Calculated properties

1. amorphous In-Zn mixed oxide with a molar In-to-Zn ratio of 1:3, In atom (bonded to 5 O at 2.08 to 2.24 Å), pristine structure from quench run 5: HSE06 on r2SCAN geometries (remark: such values missed their lab check, which had only other elements; a learned potential made the glass; the sign means little, as η is near 1) quadrupole coupling C_Q of ¹¹⁵In -143 MHz
2. polar orthorhombic (Pca21) HfO2 with Al on 9.38% of the cation sites and V on 9.38% of the cation sites, fully relaxed, one Hf26Al3V3O64 special quasirandom structure (SQS), single-domain, x_1 along the long axis and x_3 along P, with P referenced to fluorite: PBEsol (remark: not checked against measurements; functionals disagree widely) piezoelectric constant d33 4.6 pm/V, piezoelectric constant d33,f of a clamped film (along c) 0.65 pm/V
3. the second intermediate in the aqueous cleavage of the Sc-O bond of ScCl2(H2O)-OSc(OH)2(H2O) (a cluster model of Sc2O3) by H2O2 (keeping its O-O bond), 3 further explicit waters, etchant at 1 mol/L, a path on which the metal first binds the new group; at this point: with the bond whole and a new group other than water on the metal: ωB97M-V/SMD//B3LYP-D4 Sc-O Wiberg bond order (bond to the leaving group) 0.42, intrinsic atomic orbital charge on the central Sc 1.14 e, intrinsic atomic orbital charge on the leaving O -0.83 e
4. baddeleyite-type hafnium oxide, Cu_i-Sn_Hf complex, charge 0, spin 1/2, about C1 symmetry, nucleus: O with 2 Hf at 2.02 to 2.12 Å and 1 Sn at 2.17 Å, 2.17 Å from the atom with the most spin: r2SCAN on HSE06 geometries (remark: this charge is never the stable one; in a test radical the isotropic part was over 25% off the all-electron value) isotropic ¹⁷O hyperfine coupling a -89.6 MHz, axial ¹⁷O hyperfine coupling b (A∥ = a + 2b) -12.6 MHz
5. gas-phase reaction RuCp2 + Si(OH)(OSiH3)3 → RuCp(OH) + Si(OSiH3)3(cyclo[CHCHCHCHCH]), second reactant: a molecular model of a lone silanol; surface modeled: silica: PBE0-D3(BJ)//ωB97X-D3(BJ) (remark: not checked against measurements; another of the model's groups binds in the highest saddle, which may lie too low) transition-state enthalpy at 298 K (relative to the separated reactants, singlet path, step 1 of 2) 211.8 kJ/mol
6. theta-tantalum nitride (P-6m2, hexagonal), diffusion of the Mo_Ta-V_Ta complex, path: the lowest for long-range travel within one plane: PBEsol (remark: a rival form or path lies close; not checked against measurements) migration barrier at a hydrostatic volume change of -1.5% 3.916 eV, migration barrier at a hydrostatic volume change of +1.5% 3.606 eV, migration barrier at -2% biaxial strain in the (001) plane 4.042 eV, migration barrier at +2% biaxial strain in the (001) plane 3.398 eV, migration barrier at -1% strain under uniaxial stress along [100] in the most favourable orientation 3.728 eV, migration barrier at +1% strain under uniaxial stress along [100] in the most favourable orientation 3.661 eV
7. hexagonal lanthanum oxide (P-3m1, trigonal), point defect Ti_La, net spin moment: 1 μB for charge 0, 0 μB for charge -1, metastable defect configuration for charge 0: HISS (remark: the spin is unsure; a lower electronic state was found; such values missed their lab check) vertical photoionization energy (electron release from charge -1) 1.86 eV
8. monoclinic zirconia (P21/c, monoclinic), point defect S_O, charge +1, spin 1/2, on the O site with 3 Zr at a mean 2.09 Å, about C1 symmetry, nucleus: O with 4 Zr at 2.18 to 2.28 Å, 2.86 Å from the atom with the most spin: r2SCAN on HSE06 geometries (remark: this charge is never the stable one) quadrupole coupling eQVzz/h of ¹⁷O -0.66 MHz, net spin on the atom (in its Voronoi cell) 0.051 electrons
9. 4H-silicon carbide, point defect W_C, 4H, W on the C(h) site, off-center (interstitial–vacancy-like), q = +3, 1 unpaired electron, 1×10²⁰ cm⁻³, no free-carrier scattering: PBEsol (partly with r2SCAN force constants) + T-matrix and Boltzmann transport (remark: the same calculation in r2SCAN missed its lab check on dopants that give free carriers; the defect's scattering is probably a little low; leaves out scattering by the defect's spin or reorientation; from a small supercell, whose images affect the defect strongly) mean phonon-defect scattering rate (2 THz) 15 ns⁻¹, mean phonon-defect scattering rate (3 THz) 66 ns⁻¹, mean phonon-defect scattering rate (4 THz) 300 ns⁻¹, mean phonon-defect scattering rate (6 THz) 250 ns⁻¹, mean phonon-defect scattering rate (8 THz) 220 ns⁻¹, mean phonon-defect scattering rate (12 THz) 220 ns⁻¹
10. GaN (gallium nitride), Si_Ga-Li_Ga complex, charge 0, Cs symmetry, local vibrational mode: the 8th highest of 11, mostly of atoms other than the defect's Si and Li, in a phonon gap: r²SCAN share of the mode's kinetic energy (on an N 2.29 Å from the defect's Li) 0.65, share of the mode's kinetic energy (on a nearby Ga) 0.06, share of the mode's kinetic energy (on the defect's Si) 0.03
11. (0001)-oriented α-Al2O3 with a hydroxylated surface (15.3 bridging OH sites/nm²), band of the skeletal bend at CH bonded to two C and Ru (2 modes per cell) at the reacting site after the step Ru(chd)(CO)3 → Ru(chd)(CO)2* + CO (chd = 1,3-cyclohexadiene), cell area 1.4 nm²: r2SCAN+rVV10 (remark: such values missed their lab check in r2SCAN+rVV10; the product may have lower forms) harmonic wavenumber (intensity-weighted mean) 602 cm-1
12. AlN, layered hexagonal, buckling suppressed by constraint, cation-site dopants Be (16.7%) and Sn (16.7%), unstressed, disorder represented by a single Al32Be8Sn8N48 quasirandom cell: r2SCAN+rVV10 volume per cation site 20.55 Å³, c/a ratio 1.355
13. amorphous phase of Al2SiO5, reaction Al-O + NH3 → Al-NH2 + H-O of one molecule with one Al-O bond, 2 typical bonds, averaged: rev-vdW-DF2 on r2SCAN+rVV10 geometries (remark: barely checked against measurements; a learned potential made the glass; probably about 0.2 eV too low, to judge by coupled cluster on molecules; the search is unsure in glasses with a metal; at some sites the attacked bond doesn't fully break) transition-state energy (relative to the free gas and the empty glass) 2.80 eV
14. clean β-Ga2O3(010) surface, surface O atom (bonded to 4 Ga; 1.6 Å below the adsorbate-free surface's top heavy atom) beside reacted H2 (split into H (on Ga) and H (on O)), coverage 0.73 × 10¹⁴ cm⁻²: HSE06 ΔSCF on r2SCAN+rVV10 geometries (remark: its lab check passed, but had no case like this; the surface is metastable, as it has a lower form; other products may be lower) core-level O 1s binding energy (from the vacuum level of the adsorbate-free surface, calibrated to one measured line) 536.71 eV, core-level O 1s binding-energy shift (relative to the substrate's own line) 0.42 eV
15. amorphous In-Ga mixed oxide with a molar In-to-Ga ratio of 1:5, H atom (neighbours Ga at 1.59 Å (which has 3 O), In at 2.34 Å (5 O); nearest O at 2.57 and 2.63 Å) at interstitial H (charge -1; as H on metal; nearest metals Ga at 1.6 Å, In at 2.3 Å, Ga at 3.0 Å, In at 3.1 Å and Ga at 3.2 Å): LAK on r2SCAN geometries (remark: such values missed their lab check, which had only other elements; a learned potential made the glass; usually not the lowest form at this charge) quadrupole coupling C_Q of ²H 0.076 MHz, field-gradient asymmetry η 0.10
16. HfZrO4 (HZO) (Pc, monoclinic), W_Hf-La_Hf complex, polar orthorhombic phase, Hf and Zr in alternate (001) planes, charge -1, spin 1, about C1 symmetry, nucleus: La with 8 O at 2.23 to 2.92 Å, part of the defect, 3.68 Å from the atom with the most spin: DD-PBE0 on HSE06 geometries (remark: hardly checked against measurements for such a metal; the isotropic part lacks core polarization) isotropic ¹³⁹La hyperfine coupling a 1.18 MHz, axial ¹³⁹La hyperfine coupling b (A∥ = a + 2b) 0.62 MHz
17. adsorbate-free Pd(111), C atom (bonded to N and 2 C, and to Pd of the surface) of intact adsorbed aniline, coverage 0.95 × 10¹⁴ cm⁻²: PBEsol ΔSCF on r2SCAN+rVV10 geometries (remark: not checked against measurements) core-level C 1s binding-energy shift (relative to C bonded to N and 2 C in gaseous aniline, after adding the adsorbate-free surface's work function) -0.39 eV
18. amorphous Ga-Zn mixed oxide with a molar Ga-to-Zn ratio of 1:2, Zn atom (bonded to 4 O; 3.82 Å from the defect) at an O vacancy (charge 0; the missing O was bonded to 4 Zn; nearest metals Zn at 1.7 Å, Zn at 1.8 Å, Zn at 2.0 Å, Zn at 3.1 Å and Zn at 3.3 Å): r²SCAN (remark: such values missed their lab check; a learned potential made the glass; the sign means little, as η is near 1) quadrupole coupling C_Q of ⁶⁷Zn 15.6 MHz, field-gradient asymmetry η 0.90
19. B segregant at the coincidence interface between Mo(110) and β-Si3N4(0001), Γ = 1/1.05 atoms/nm², 15:2 interface supercell, twisted by 19.5°, Si3N4 lattice strained 3.6% and 1.5%: r²SCAN (remark: this method missed its lab check; an idealized interface, with no sites tried inside the Si3N4; the fracture surfaces are metastable; the parted face has a broken bond, near which the guest sits; includes a transfer of charge that parted faces wouldn't have) Rice-Wang change in the work of separation per solute atom (negative if embrittling) (solute on the Si3N4 fracture surface) -1.19 eV, change in the work of separation per area (solute on the Si3N4 fracture surface) -0.18 J/m²
20. a single Co adatom on Ta(110) with Ga in a quarter of its top layer: RPBE (remark: not checked against measurements; the added element's arrangement is assumed) hopping diffusion barrier in the easiest direction 0.933 eV, barrier for exchange with a surface atom 0.605 eV
21. the aqueous oxidation of the Si-Si bond of SiH2-Si on an edge of a ten-atom cage cut from silicon and capped with H, as on a (100) face (a cluster model of silicon) by H2SO5, 3 further explicit waters, etchant at 1 mol/L, its parts already together, one-step oxidation: LC-ωPBE-D3(BJ)/SMD//B3LYP-D4 (remark: this method missed its lab check) Gibbs energy of the reactant complex relative to the separated reactants (25 °C) 30.4 kJ/mol, Gibbs energy of the transition state relative to the separated reactants (2 Si-O bonds form, Si-Si breaks, O-O breaks and 2 H transfers, 25 °C) 160.5 kJ/mol, Gibbs energy of the product complex relative to the separated reactants (25 °C) -438.4 kJ/mol
22. aqueous oxidation of the Si-H bond of Si-H at a corner of a ten-atom cage cut from silicon and capped with H, as on a (111) face (a cluster model of silicon) by H2O2 with HCl, 3 extra waters included explicitly, relative to the preassociated etchant at 1 M, single-step oxidation path: ωB97M-V/SMD//B3LYP-D4 (remark: this method missed its lab check) electronic energy of the reactant complex relative to the separated reactants -20.9 kJ/mol, electronic energy of the product complex relative to the separated reactants -450.2 kJ/mol
23. Ir(111) with a (2×2) O adlayer at quarter-monolayer coverage in fcc hollows, band of the antisymmetric Pt-C stretch of CH3 bonded to Pt (one mode per cell) at the reacting site after the step Pt(MeCp)Me3 → C9H15Pt* + H* (Pt(MeCp)Me3 dissociates at a C-H bond of the ring's methyl), cell area 1.0 nm²: rev-vdW-DF2 (remark: the product may have lower forms) mean length of the stretching bonds 2.064 Å
24. zinc-blende CdTe (F-43m), interstitial Pd: DD-RSH-CAM (remark: a lower state may be missing; this method missed its lab check on levels) emission width at 300 K (electron capture at charge +1) 0.26 eV
25. BP (F-43m), cleavage on the (110) plane, cut between atomic planes 1.60 Å apart, with B and P outermost on both sides: r²SCAN traction (at a rigid opening of 0.15 Å) 24.1 GPa, traction (at a rigid opening of 0.3 Å) 37.7 GPa, traction (at a rigid opening of 0.45 Å) 44.1 GPa, traction (at a rigid opening of 0.6 Å) 45.7 GPa, traction (at a rigid opening of 0.8 Å) 43.1 GPa, traction (at a rigid opening of 1.05 Å) 35.4 GPa
26. a single Ru adatom on bare GaAs(110): PBEsol (remark: the same calculation in r2SCAN+rVV10 missed its lab check on barriers; the adatom is metastable, as it's lower once it enters or rearranges the surface; it may sink or react before it hops; it lies within the top layers, so is no ordinary adatom; the saddle lies beneath the surface; assumes that the spin changes freely along the path; functionals disagree on its spin) hopping diffusion barrier in the second easiest direction 1.359 eV
27. a Ge dangling bond (backed by two Si and one Ge) near the interface of SiO2 on relaxed Si0.5Ge0.5(001), 0.5 Å into the Si0.5Ge0.5 from interface 2, total charge 0, reaction: Ge-H + NH3 → Ge-NH2 + H2: RPBE (remark: one path at one site in one model; an end point may not be fully relaxed; not checked against measurements) energy of the transition state relative to the neutral passivated site alone and NH3 in the gas 2.11 eV, energy of the final state relative to the neutral passivated site alone and NH3 in the gas 1.89 eV
28. In on Hf's site near the interface of amorphous HfO2 on amorphous In3GaZn2O8, 0.0 Å into the amorphous In3GaZn2O8 from interface 1, at a site bonded to 6 O: r²SCAN (remark: one site in one model; the glass itself may hold the carrier; involves a charge at which the stack's own anions bond to each other; the same calculation in HSE06 missed its lab check) transition level above valence band of amorphous In3GaZn2O8 (+1/-1) 0.23 eV
29. amorphous 2:1:2 indium-gallium-zinc oxide, O atom (neighbours Ga at 1.86 Å (which has 5 O), Zn at 1.89 Å (5 O), Zn at 1.90 Å (4 O); 3.94 Å from the defect) at an O vacancy (charge +2; the missing O was bonded to 3 In and 1 Zn; nearest metals Zn at 2.0 Å, In at 2.2 Å, In at 2.6 Å, Zn at 2.8 Å and In at 3.2 Å), spectral broadening 1 eV, measured ZnO peak used as the energy calibration standard: r2SCAN with half a core hole (remark: such values missed their lab check; a learned potential made the glass) onset of the O K-edge absorption (where the cross-section reaches 0.25 Mb) 532.37 eV, centroid of the O K-edge absorption (over 528 to 548 eV) 539.30 eV, peak energy of the O K-edge absorption (1st of 6 peaks) 534.7 eV, peak energy of the O K-edge absorption (2nd of 6 peaks) 536.5 eV, peak energy of the O K-edge absorption (3rd of 6 peaks) 538.8 eV, peak energy of the O K-edge absorption (4th of 6 peaks) 541.1 eV
30. bare rutile TiO2(110), ligand transfer O* + MoF6 → O-MoF5* + F*, which hands F to a top Ti atom (originally bonded to 5 O), 1.15 nm² cell: rev-vdW-DF2//r2SCAN+rVV10 (remark: not checked against measurements; a barrierless path may exist; sensitive to the slab's thickness) transition-state energy (relative to the separated reactants) -0.11 eV, reverse barrier 1.40 eV
31. reaction Ru(CH2CHCH2)2(cod)* → Ru(CH2CHCH2)(CH2CHCH)(cod)* + H* on Ru(0001) precovered with 10.1 H per nm², 1.59 nm² cell, cod: 1,5-cyclooctadiene: RPBE//rev-vdW-DF2 (remark: the search may have missed a lower arrangement of the layer; the barrier may be too low, as DFT didn't follow the whole path; any barrier to entering the layer is left out) energy of the transition state relative to the gas-phase reactant 1.33 eV
32. zinc blende Al0.75Sc0.25N with C on 4.17% of the anion sites and O on 4.17% of the anion sites, unstressed, disorder represented by a single Al36Sc12C2N44O2 quasirandom cell: HSE06 on r2SCAN+rVV10 geometries (remark: not checked against measurements) highest filled level relative to the wurtzite phase's (aligned at the anions) -0.18 eV, lowest empty level relative to the wurtzite phase's (aligned at the anions) -0.79 eV